{"formula": "Ag3TeSe4", "sg": "Pmn21", "case": "(010) surface, 14.5 Å film", "xc": "r²SCAN+SOC", "electron work function [eV]": 5.57}
{"formula": "Mn₂Ni₄Zn₃", "sg": "#12", "case": "(001) slab, 14.7-Å-thick slab", "xc": "AM05", "electron work function [eV]": 3.83}
{"formula": "Au₃Cu₂", "sg": "#71", "case": "(001) slab, 22.5-Å-thick slab", "xc": "DFT-PBEsol", "electron work function [eV]": 5.11}
{"formula": "ZrMoSe₄", "case": "substitutional As on the Se site (AsSe) (next to 2 Mo and 1 Zr) in a sheet, 1-in-24 replacement", "xc": "DFT-HSE06", "remark": "doubtful: a missing or small moment may come from starting with too little spin, or none", "electron work function [eV]": 5.43}
{"formula": "Pd₇In", "sg": "#139", "case": "(100) slab, 9.8-Å-thick slab", "xc": "DFT-r2SCAN", "electron work function [eV]": 4.91}
{"formula": "Ta₂NbGa₂", "sg": "#127", "case": "(100) slab, 10.3-Å-thick slab", "xc": "DFT-PBEsol", "electron work function [eV]": 4.48}
{"formula": "Ta₅W₄", "sg": "#139", "case": "(110) slab, 13.7-Å-thick slab", "xc": "DFT-r2SCAN", "electron work function [eV]": 4.88}
{"formula": "ordered Mg₀.₇₅Zn₀.₂₅Au", "sg": "#123", "case": "(110) slab, 6.9-Å-thick slab", "xc": "rev-vdW-DF2", "electron work function [eV]": 4.50}
{"formula": "hexagonal cobalt monosulfide", "case": "(101̄0) slab, 8.6-Å-thick slab", "xc": "MS-PBEl", "electron work function [eV]": 5.10, "experiment": "CoS (P63/mmc): work function = 4.21 eV (powder, UPS)"}
{"formula": "ZrCoGe", "sg": "#62", "case": "(001) slab, 10.7-Å-thick slab", "xc": "DFT-HSE06", "electron work function [eV]": 3.37}
{"formula": "HfNb₂MoC₄", "sg": "#12", "case": "(010) slab, 6.3-Å-thick slab", "xc": "DFT-PBEsol", "electron work function [eV]": 3.99}
{"formula": "RuCoCuAl", "sg": "#216", "case": "(110) slab, 6.1-Å-thick slab", "xc": "HISS", "remark": "doubtful: the cell's symmetry or starting geometry may have kept it from a lower structure", "electron work function [eV]": 4.55}
{"formula": "Sr₂AgAl", "sg": "#11", "case": "(010) slab, 4.7-Å-thick slab", "xc": "DFT-r2SCAN", "electron work function [eV]": 2.68}
{"formula": "Ti₃In₃Al₂", "sg": "#189", "case": "(101̄0) slab, 19.2-Å-thick slab", "xc": "DFT-PBEsol", "electron work function [eV]": 3.93}
{"formula": "Co₃Si", "sg": "#139", "case": "(100) slab, 3.5-Å-thick slab", "xc": "EV93", "electron work function [eV]": 4.01}
{"formula": "Sc5BiTe4", "sg": "Immm", "case": "(010) surface, 11.7 Å film", "xc": "DFT-HSE06", "electron work function [eV]": 3.43}